First-principles data

optB88-vdW run on cubic BiCu4Mg in F-43m, Sn atom occupying a Bi lattice site, substituted fraction x = 1/4 (remark: doubtful: it includes the strain energy of another functional's geometry) finished: substitution energy = -0.60 eV
r²SCAN run on monoclinic BMo in C2/c, Zr atom occupying a Mo lattice site, substituted fraction x = 1/14 finished: substitution energy = -0.56 eV
HSE run on hexagonal As2NiY2 in P6_3/mmc, Sc atom occupying an Y lattice site, substituted fraction x = 1/12 (remark: doubtful: it includes the strain energy of another functional's geometry) finished: substitution energy = 0.50 eV
DFT-LDA run on trigonal HgPbSSe in P3m1, Ag atom occupying a Pb lattice site, substituted fraction x = 1/9 (remark: doubtful: it includes the strain energy of another functional's geometry) finished: substitution energy = 1.76 eV
r2SCAN+rVV10 run on rhombohedral ordered CoGe0.5Si0.5 in R3, Cu atom occupying a Ge lattice site (site 2 of 2), substituted fraction x = 1/8 (remark: doubtful: it includes the strain energy of another functional's geometry) finished: substitution energy = 0.21 eV
HSE run on monoclinic AsIn7N3P3 in Cm, Pb atom occupying an In lattice site (site 3 of 7), substituted fraction x = 1/14 finished: substitution energy = 1.80 eV
r²SCAN run on orthorhombic CuPd3Y4 in Pmm2, Sc atom occupying an Y lattice site (next to 7 Pd), substituted fraction x = 1/16 finished: substitution energy = 0.25 eV
r²SCAN run on monoclinic Al3As5In4P2 in Cm, Sn atom occupying an As lattice site (site 1 of 5), substituted fraction x = 1/15 finished: substitution energy = 2.23 eV